First-principles data

C<sub>4</sub>H<sub>5</sub>BrClN<sub>3</sub> (P-1), at 0.5 GPa / HISS (remark: doubtful) / reciprocal of the direction-averaged inverse hole effective mass 1.408 m₀
Bi<sub>2</sub>O<sub>2</sub>S (Pnnm) / rSCAN / reciprocal of the direction-averaged inverse hole effective mass 0.866 m₀
Te<sub>2</sub>Se (P6<sub>3</sub>mc), +3% uniaxial strain along [0001] / r2SCAN+rVV10 (remark: doubtful) / reciprocal of the direction-averaged inverse hole effective mass 0.364 m₀
Ba<sub>3</sub>Sc<sub>2</sub>Cu<sub>2</sub>O<sub>5</sub>S<sub>2</sub> (I4/mmm), -0.5% biaxial strain in the (110) plane / DFT (PBEsol) / reciprocal of the direction-averaged inverse hole effective mass 1.143 m₀ / strain energy 0.547 meV per atom / mean biaxial stress (tension positive) -0.895 GPa
Ga<sub>5</sub>InN<sub>6</sub> (P2/m), on the lattice of Sc5InN6 / DFT (r2SCAN) (remark: doubtful: a control may not isolate what it is meant to, or may not be quite as described) / reciprocal of the direction-averaged inverse hole effective mass 0.746 m₀
C<sub>6</sub>FI<sub>2</sub>N<sub>3</sub>O<sub>6</sub> (C2) / r2SCAN+D4 / reciprocal of the direction-averaged inverse hole effective mass 4.333 m₀
demicheleite-(Br) (BiSBr) (Pnma), +1.2% biaxial strain in the (010) plane / r2SCAN+D3(BJ) (remark: doubtful) / reciprocal of the direction-averaged inverse hole effective mass 1.023 m₀
Sn<sub>2</sub>MgO<sub>3</sub> (Pmn2<sub>1</sub>), +1% biaxial strain in the (001) plane / LAK / reciprocal of the direction-averaged inverse hole effective mass 0.596 m₀ / 50th-percentile optical transition energy 4.442 eV
O (C2/m), at 6 GPa / HSE06+D3(BJ) (remark: doubtful) / reciprocal of the direction-averaged inverse hole effective mass 1.038 m₀
MnC18N5H16O4 (P-1), +1.5% uniaxial strain along [001] / LDA+U (remark: doubtful) / reciprocal of the direction-averaged inverse hole effective mass 2.125 m₀
Cs<sub>2</sub>ZnSi (Cmcm), -3% biaxial strain in the (001) plane, other dimensions held / DFT-LDA / reciprocal of the direction-averaged inverse hole effective mass 0.538 m₀
NaAgZn<sub>2</sub>F<sub>6</sub> (P4/mmm) / hybrid DFT (HSE06) (remark: doubtful) / reciprocal of the direction-averaged inverse hole effective mass 1.150 m₀
Sc<sub>2</sub>LiAgSe<sub>4</sub> (Ima2) / DFT (PBEsol) / reciprocal of the direction-averaged inverse hole effective mass 0.498 m₀
C<sub>2</sub>Cl<sub>4</sub>N<sub>3</sub>P (Cmcm), at 1 GPa / r2SCAN+D3(BJ) / reciprocal of the direction-averaged inverse hole effective mass 1.627 m₀
C<sub>4</sub>Se<sub>6</sub> (P2<sub>1</sub>/c), at 4 GPa / r2SCAN+D3(BJ) / reciprocal of the direction-averaged inverse hole effective mass 0.694 m₀
InGa<sub>4</sub>P<sub>2</sub>As<sub>3</sub> (Imm2) / GLLB-SC / reciprocal of the direction-averaged inverse hole effective mass 0.344 m₀
BiAlO<sub>3</sub> (R3m) / rSCAN / reciprocal of the direction-averaged inverse hole effective mass 1.382 m₀ / 50th-percentile optical transition energy 6.948 eV
AlVTa2O8 (I-4) / DFT (r2SCAN) / reciprocal of the direction-averaged inverse hole effective mass 4.643 m₀ / largest local spin magnetic moment μ<sub>spin</sub> 1.798 Bohr magnetons
LuScH2ClI3 (P3m1) / r2SCAN+D3(BJ) (remark: doubtful: two programs disagree under rVV10) / reciprocal of the direction-averaged inverse hole effective mass 1.555 m₀
GeBi<sub>2</sub>Te<sub>4</sub> (R-3m), +1% biaxial strain in the (10-10) plane / DFT-LDA / reciprocal of the direction-averaged inverse hole effective mass 0.230 m₀
Al<sub>5</sub>As<sub>4</sub>Sb (I-4), +1.5% uniaxial strain along [001] / vdW-DF2 / reciprocal of the direction-averaged inverse hole effective mass 0.165 m₀ / strain energy 1.171 meV per atom / applied uniaxial stress (σ > 0 for tension) 1.004 GPa
C<sub>2</sub>H<sub>6</sub>Cl<sub>5</sub>TaTe (Cmc2<sub>1</sub>), at 4 GPa / rVV10 / reciprocal of the direction-averaged inverse hole effective mass 1.187 m₀
RbNiO<sub>6</sub>I (P312), at 4.5 GPa / DFT-LDA / reciprocal of the direction-averaged inverse hole effective mass 3.420 m₀
In<sub>2</sub>Al<sub>3</sub>AsP<sub>4</sub> (R3m), +1.6% biaxial strain in the (0001) plane, other dimensions held / DFT (r2SCAN) / reciprocal of the direction-averaged inverse hole effective mass 0.289 m₀ / strain energy 6.699 meV per atom / mean biaxial stress (tension positive) 2.818 GPa